Calculated properties

| Crystal | Space group | Case | Theory | Remark | Result |
|---|---|---|---|---|---|
| AgCu2TaSe4 | P-42m | Cu_Ta | r2SCAN+rVV10 with HSE06 band edges | further charges may be stable | unpaired electron number in the q = +1 state 1; unpaired electron number in the q = 0 state 2; unpaired electron number in the q = -1 state 3; unpaired electron number in the q = -2 state 2; unpaired electron number in the q = -3 state 1 |
| W | Pm-3n | dilute Te solute | r2SCAN | it replaces W | heat of solution ΔH_sol from the pure element 2.91 eV; solute relaxation volume 3.4 Å³ per solute atom |
| NbSeCl3 | P2/c | O_Cl, Wyckoff position 4g (0.25, 0.05, 0.8), chemical potential limit giving the lowest defect formation energy | r2SCAN+rVV10 with HSE06 band edges | - | formation energy with the Fermi level at midgap 1.27 eV |
| ErPtZn(100) | Pnma | terminated by Er over Zn | r2SCAN | - | E_surf 1.4 J/m^2 |
| RbZn4(BO3)3 | P2/c | Zn vacancy, site 4g at 0.49 0.15 0.12, in the growth that favours it most | r2SCAN with HSE06 band edges | further charges may be stable | formation energy in the +2 charge state with the Fermi level at the valence band maximum 4.03 eV; formation energy in the -1 charge state with the Fermi level at the valence band maximum 4.51 eV; formation energy in the -2 charge state with the Fermi level at the valence band maximum 6.98 eV |
| Ba3Rh(CN)3(11-20) | P6_3/m | terminated by N (out of BaN) over Ba, CN, Ba (out of BaN) and BaCN | r2SCAN | - | calculated E_gap at the surface 0.55 eV |
| YNi4Al8 | I4/mmm | (110) surface, ending in 2 Al over 2 Al and 2 Ni | r2SCAN | - | E_vac − E_F 4.3 eV |
| HfO2 | Pca2_1 | Ti_Hf-V_Hf | r2SCAN | the host may rearrange around Ti_Hf–v_Hf(-1); Ti_Hf–v_Hf can rearrange into a lower defect | (-1/-2) CTL above the VBM 1.07 eV |
| huntite-type YGa3(BO3)4(11-23) | - | terminated by O over 2 O, from the bulk band edges | r2SCAN | - | ionization potential (IP) 7.5 eV |
| scheelite-type KTcO4 | - | technetium-site vanadium | HSE06 | - | (+1/0) CTL above the VBM 2.35 eV; (+1/0) CTL below the CBM 2.42 eV; (0/-1) CTL above the VBM 3.77 eV; (0/-1) CTL below the CBM 1.00 eV; (-1/-2) CTL above the VBM 4.31 eV; (-1/-2) CTL below the CBM 0.46 eV |
| stannite Ag2CdGeSe4(103) | - | terminated by Ag over Se, from the bulk band edges | HSE06 | - | ionization potential (IP) 5.8 eV |
| MgPdPt2O6 | Cmmm | F_O, Wyckoff position 4j (0, 0.15, 0.5), chemical potentials set by the decomposition products | r2SCAN with HSE06 band edges | further charges may be stable | formation energy in the +1 charge state with the Fermi level at the valence band maximum 0.86 eV; formation energy in the 0 charge state with the Fermi level at the valence band maximum 2.23 eV |